Relaxed structures from a DFT study of Al on Y's site next to Si on Y's site in Y2O3 (Ia-3)

They can include metastable forms, forms that only their symmetry keeps from distorting, and reference structures, such as a clean host or a free molecule. Many lattices were held, and may come from another functional. Learned potentials proposed many of the starting structures, and made any amorphous part.

A supercell with the defect (1 Al, 48 O, 1 Si and 30 Y atoms, charge +1), relaxed in r2SCAN:
80
Lattice="0 10.6089 0 0 0 -10.6089 -10.6089 0 0" pbc="T T T"
Y -5.307 0.038 -10.592
Y -2.558 2.239 -10.574
Y -5.312 5.335 -10.6
Al -0.299 10.352 -10.454
O -6.792 1.386 -9.57
O -3.781 3.916 -9.563
O -9.122 6.731 -9.571
O -1.517 9.253 -9.62
O -0.86 1.248 -9.296
O -9.538 3.776 -9.28
O -6.44 9.13 -9.304
O -4.258 6.816 -9.232
O -9.413 9.743 -9.179
O -3.913 1.026 -9.113
O -6.689 4.249 -9.143
O -1.37 6.357 -9.129
Y -5.288 2.663 -8.29
Y -0.002 7.972 -8.31
Y -7.67 0.023 -7.992
Y -8.299 5.326 -7.979
Y -2.975 5.305 -7.952
Y -2.293 10.575 -7.936
Y -10.576 2.621 -7.653
Y -5.332 7.959 -7.643
O -9.226 1.039 -6.807
O -1.348 4.255 -6.79
O -6.7 6.369 -6.766
O -3.957 9.551 -6.8
O -6.348 1.49 -6.659
O -4.24 3.805 -6.676
O -1.041 9.114 -6.674
O -9.542 6.857 -6.647
O -1.497 1.369 -6.374
O -9.098 3.958 -6.393
O -3.823 6.686 -6.356
O -6.854 9.246 -6.364
Y -10.602 0.092 -5.277
Y -8.009 2.345 -5.318
Y -2.626 2.992 -5.289
Y -10.602 5.325 -5.261
Y -5.291 5.285 -5.304
Y -7.907 7.632 -5.274
Y -2.633 8.278 -5.289
Y -5.302 10.584 -5.325
O -3.842 1.359 -4.232
O -9.786 1.76 -4.194
O -6.796 3.894 -4.231
O -1.483 6.699 -4.225
O -1.057 3.821 -3.881
O -6.332 6.778 -3.936
O -4.24 9.12 -3.905
O -3.938 4.234 -3.795
O -9.221 6.512 -3.75
O -1.331 9.592 -3.817
O -6.818 0.891 -3.708
O -8.778 9.639 -3.661
Y -5.294 2.664 -2.968
Y -0.002 8.088 -2.825
Si -7.879 0.074 -2.687
Y -7.629 5.32 -2.641
Y -2.288 5.27 -2.64
Y -2.963 10.58 -2.613
Y -10.534 2.501 -2.324
Y -5.338 7.949 -2.32
O -8.562 1.221 -1.701
O -6.901 9.732 -1.689
O -9.219 4.167 -1.519
O -3.956 6.365 -1.51
O -4.184 1.497 -1.367
O -6.319 3.852 -1.371
O -1.059 6.742 -1.382
O -1.204 0.797 -1.26
O -6.862 6.774 -1.061
O -1.449 3.832 -1.039
O -10.057 9.179 -0.999
O -3.904 9.23 -1.041
Y -7.903 2.948 -0.064
Y -8.151 8.438 -0.052
Y -10.602 5.267 -0.019
Y -2.658 7.599 -0.022

A supercell with the defect (1 Al, 48 O, 1 Si and 30 Y atoms, charge +1), relaxed in HSE06:
80
Lattice="0 10.6089 0 0 0 -10.6089 -10.6089 0 0" pbc="T T T"
Y -5.307 0.041 -10.587
Y -2.558 2.233 -10.58
Y -5.308 5.334 -10.601
Al -0.311 10.344 -10.456
O -6.791 1.389 -9.567
O -3.783 3.916 -9.562
O -9.127 6.728 -9.568
O -1.524 9.25 -9.61
O -0.869 1.249 -9.293
O -9.538 3.776 -9.277
O -6.439 9.14 -9.297
O -4.256 6.813 -9.233
O -9.404 9.728 -9.169
O -3.913 1.029 -9.115
O -6.687 4.251 -9.147
O -1.374 6.358 -9.132
Y -5.286 2.663 -8.292
Y -0.003 7.97 -8.31
Y -7.666 0.025 -7.987
Y -8.302 5.324 -7.98
Y -2.978 5.303 -7.953
Y -2.291 10.577 -7.933
Y -10.573 2.621 -7.649
Y -5.327 7.957 -7.64
O -9.226 1.04 -6.803
O -1.351 4.254 -6.789
O -6.698 6.366 -6.766
O -3.955 9.55 -6.797
O -6.35 1.486 -6.659
O -4.239 3.807 -6.676
O -9.54 6.852 -6.651
O -1.043 9.118 -6.674
O -1.495 1.372 -6.375
O -9.098 3.957 -6.396
O -3.825 6.684 -6.358
O -6.85 9.239 -6.363
Y -0.001 0.104 -5.276
Y -8.013 2.344 -5.318
Y -2.626 2.997 -5.29
Y -10.605 5.328 -5.264
Y -5.287 5.283 -5.303
Y -7.898 7.616 -5.283
Y -2.631 8.279 -5.29
Y -5.303 10.581 -5.327
O -3.848 1.36 -4.233
O -9.795 1.774 -4.202
O -6.791 3.892 -4.231
O -1.48 6.698 -4.228
O -1.06 3.831 -3.884
O -6.333 6.772 -3.937
O -4.24 9.117 -3.908
O -3.935 4.233 -3.797
O -9.218 6.515 -3.755
O -1.335 9.586 -3.816
O -6.819 0.889 -3.712
O -8.782 9.647 -3.654
Y -5.291 2.667 -2.971
Y -0.005 8.087 -2.824
Si -7.879 0.078 -2.686
Y -7.624 5.323 -2.641
Y -2.281 5.269 -2.643
Y -2.976 10.575 -2.616
Y -10.527 2.507 -2.328
Y -5.337 7.945 -2.318
O -8.559 1.232 -1.711
O -6.906 9.739 -1.682
O -9.215 4.17 -1.514
O -3.952 6.365 -1.507
O -4.187 1.491 -1.369
O -6.32 3.859 -1.373
O -1.06 6.733 -1.383
O -1.214 0.8 -1.263
O -6.857 6.778 -1.065
O -1.442 3.825 -1.04
O -10.064 9.167 -0.992
O -3.914 9.228 -1.044
Y -7.893 2.96 -0.061
Y -10.603 5.263 -0.017
Y -2.659 7.593 -0.022
Y -8.155 8.441 -0.042

A supercell with the defect (1 Al, 48 O, 1 Si and 30 Y atoms, charge +1), relaxed in PBEsol:
80
Lattice="0 10.6089 0 0 0 -10.6089 -10.6089 0 0" pbc="T T T"
Y -5.306 0.04 -10.589
Y -2.562 2.235 -10.58
Y -5.31 5.333 -10.601
Al -0.301 10.35 -10.458
O -6.787 1.389 -9.564
O -3.792 3.914 -9.561
O -9.131 6.727 -9.569
O -1.52 9.246 -9.608
O -0.876 1.253 -9.288
O -9.536 3.784 -9.275
O -6.44 9.139 -9.299
O -4.257 6.807 -9.231
O -9.402 9.722 -9.164
O -3.914 1.028 -9.12
O -6.69 4.247 -9.149
O -1.376 6.358 -9.136
Y -5.288 2.662 -8.296
Y -0.005 7.968 -8.312
Y -7.66 0.023 -7.986
Y -8.307 5.324 -7.981
Y -2.984 5.304 -7.954
Y -2.288 10.577 -7.932
Y -10.576 2.626 -7.646
Y -5.327 7.958 -7.636
O -9.225 1.044 -6.803
O -1.354 4.255 -6.783
O -6.7 6.368 -6.763
O -3.954 9.55 -6.792
O -6.35 1.482 -6.66
O -4.239 3.81 -6.678
O -9.539 6.844 -6.654
O -1.045 9.123 -6.675
O -1.488 1.374 -6.373
O -9.106 3.954 -6.398
O -3.829 6.687 -6.359
O -6.841 9.239 -6.366
Y -10.606 0.103 -5.277
Y -8.01 2.344 -5.321
Y -2.627 3 -5.29
Y -10.604 5.327 -5.263
Y -5.288 5.285 -5.303
Y -7.899 7.616 -5.285
Y -2.63 8.284 -5.289
Y -5.301 10.582 -5.325
O -3.848 1.361 -4.232
O -9.78 1.764 -4.192
O -6.786 3.893 -4.23
O -1.474 6.7 -4.224
O -1.057 3.829 -3.884
O -6.333 6.771 -3.935
O -4.236 9.122 -3.906
O -3.933 4.232 -3.802
O -9.216 6.509 -3.761
O -1.334 9.586 -3.82
O -6.816 0.899 -3.714
O -8.796 9.635 -3.665
Y -5.29 2.666 -2.974
Y -0.001 8.083 -2.834
Si -7.891 0.078 -2.685
Y -7.622 5.32 -2.642
Y -2.28 5.273 -2.643
Y -2.974 10.576 -2.617
Y -10.53 2.512 -2.321
Y -5.335 7.946 -2.316
O -8.574 1.238 -1.693
O -6.903 9.728 -1.678
O -9.216 4.169 -1.51
O -3.953 6.366 -1.505
O -4.181 1.489 -1.37
O -6.322 3.856 -1.374
O -1.062 6.74 -1.384
O -1.211 0.81 -1.266
O -6.852 6.77 -1.064
O -1.446 3.835 -1.042
O -10.047 9.165 -1
O -3.909 9.228 -1.045
Y -7.896 2.961 -0.059
Y -10.605 5.267 -0.018
Y -2.661 7.592 -0.021
Y -8.149 8.436 -0.042

A supercell with the defect (1 Al, 48 O, 1 Si and 30 Y atoms, charge +1), relaxed in RPBE:
80
Lattice="0 10.6089 0 0 0 -10.6089 -10.6089 0 0" pbc="T T T"
Y -5.304 0.037 -10.589
Y -2.56 2.243 -10.573
Y -5.315 5.333 -10.598
Al -0.288 10.36 -10.461
O -6.8 1.381 -9.573
O -3.777 3.919 -9.569
O -9.116 6.728 -9.575
O -1.526 9.258 -9.623
O -0.854 1.269 -9.301
O -9.544 3.768 -9.283
O -6.435 9.122 -9.305
O -4.263 6.822 -9.235
O -9.408 9.75 -9.172
O -3.917 1.022 -9.106
O -6.69 4.252 -9.133
O -1.368 6.356 -9.121
Y -5.29 2.664 -8.289
Y 0 7.974 -8.31
Y -7.668 0.022 -7.992
Y -8.299 5.329 -7.978
Y -2.976 5.306 -7.952
Y -2.291 10.577 -7.934
Y -10.575 2.624 -7.652
Y -5.333 7.959 -7.644
O -9.225 1.035 -6.811
O -1.346 4.261 -6.796
O -6.701 6.368 -6.771
O -3.959 9.558 -6.808
O -6.341 1.498 -6.655
O -4.244 3.798 -6.673
O -1.035 9.11 -6.672
O -9.548 6.87 -6.641
O -1.499 1.366 -6.369
O -9.092 3.963 -6.39
O -3.819 6.684 -6.352
O -6.861 9.252 -6.358
Y -10.595 0.089 -5.276
Y -8.006 2.347 -5.318
Y -2.625 2.992 -5.288
Y -10.602 5.327 -5.26
Y -5.292 5.287 -5.303
Y -7.91 7.639 -5.27
Y -2.631 8.277 -5.29
Y -5.298 10.585 -5.326
O -3.832 1.357 -4.236
O -9.783 1.762 -4.192
O -6.801 3.899 -4.233
O -1.487 6.694 -4.231
O -1.054 3.816 -3.882
O -6.33 6.787 -3.939
O -4.242 9.112 -3.909
O -3.94 4.24 -3.789
O -1.328 9.593 -3.812
O -6.81 0.901 -3.705
O -9.223 6.505 -3.741
O -8.777 9.627 -3.683
Y -5.292 2.665 -2.967
Y -0.001 8.085 -2.827
Si -7.885 0.071 -2.686
Y -7.631 5.318 -2.639
Y -2.287 5.271 -2.64
Y -2.961 10.58 -2.614
Y -10.538 2.5 -2.323
Y -5.335 7.947 -2.32
O -8.576 1.212 -1.677
O -6.891 9.722 -1.689
O -9.224 4.168 -1.525
O -3.958 6.358 -1.515
O -4.186 1.503 -1.365
O -6.319 3.839 -1.365
O -1.056 6.749 -1.381
O -1.201 0.803 -1.278
O -6.867 6.766 -1.055
O -1.458 3.839 -1.033
O -10.042 9.175 -1.01
O -3.896 9.231 -1.038
Y -7.909 2.942 -0.061
Y -8.146 8.434 -0.053
Y -10.603 5.266 -0.018
Y -2.66 7.599 -0.021
